Calculated properties

Within r2SCAN+U, BaV4O9 (P4/n) is found to have a largest atomic moment of 0.70 μB, a magnetisation of 0.00 T and a lead of parallel spins over the best other order of -2 meV per magnetic atom.

Within DFT-r2SCAN, Co₄NdPr (Pmmm, no. 47) (remark: 4f moments left out) is found to have a largest atomic moment of 1.71 μB, a magnetisation of 0.00 T, a size of the spin polarisation at Fermi level of 0.00 % and a lead of parallel spins over the best other order of -54 meV per magnetic atom.

Within DFT-r2SCAN, La2CoSb4 (P-4m2) is found to have a largest atomic moment of 1.67 μB, a magnetisation of 0.00 T, a size of the spin polarisation at Fermi level of 0.00 % and a lead of parallel spins over the best other order of -34 meV per magnetic atom.

Within DFT-r2SCAN, SrMn4O8 (C2/m) is found to have a largest atomic moment of 3.23 μB, a magnetisation of 0.00 T and a lead of parallel spins over the best other order of -16 meV per magnetic atom.

STb (Pm3̄m, no. 221) was studied in DFT-r2SCAN (remark: 4f moments left out), where its largest atomic moment equals 0.28 μB, its magnetisation equals 0.16 T, its size of the spin polarisation at Fermi level equals 13 % and its lead of parallel spins over the best other order equals 8 meV per magnetic atom.

Within DFT-r2SCAN, ErMn₄Si₄Zr (P4/mmm, no. 123) (remark: 4f moments left out) is found to have a largest atomic moment of 2.27 μB, a magnetisation of 0.00 T, a size of the spin polarisation at Fermi level of 0.00 % and a lead of parallel spins over the best other order of -19 meV per magnetic atom.

Bi₂CuFeO₆ (P2₁/c, no. 14) was studied in r2SCANh, where its largest atomic moment equals 3.82 μB and its magnetisation equals 0.30 T.

Ba2NbS4 (I4/mmm) was studied in DFT-r2SCAN, where its largest atomic moment equals 0.35 μB, its magnetisation equals 0.00 T, its size of the spin polarisation at Fermi level equals 0.00 % and its lead of parallel spins over the best other order equals -5 meV per magnetic atom.

Ca₅O₁₃V₃ (P6₃/m, no. 176) was studied in DFT-r2SCAN, where its largest atomic moment equals 0.88 μB, its magnetisation equals 0.00 T and its lead of parallel spins over the best other order equals -11 meV per magnetic atom.

Ti2NbAl5 (P4/mmm) was studied in DFT-r2SCAN (remark: the magnetic order is undecided), where its largest atomic moment equals 0.29 μB, its magnetisation equals 0.03 T, its size of the spin polarisation at Fermi level equals 11 % and its lead of parallel spins over the best other order equals 0.0 meV per magnetic atom.

Ge₄O₁₂Sr₃ (Im3̄m, no. 229) was studied in DFT-r2SCAN (remark: the magnetic order is undecided), where its largest atomic moment equals 0.15 μB, its magnetisation equals 0.10 T, its size of the spin polarisation at Fermi level equals 59 % and its lead of parallel spins over the best other order equals 1 meV per magnetic atom.

Ca₅Ir₆O₁₈ (Im3̄, no. 204) was studied in DFT-r2SCAN, where its largest atomic moment equals 0.54 μB, its magnetisation equals 0.06 T, its size of the spin polarisation at Fermi level equals 63 % and its lead of parallel spins over the best other order equals -24 meV per magnetic atom.